First-principles data

We ran DFT (LDA) on Fr3CsCuBr3 in Amm2 (remark: doubtful: it includes the strain energy of another functional's geometry) and found that its mixing energy relative to Fr₄CuBr₃ and Cs₄CuBr₃ in the Cmmm structure is 1.396 meV/atom.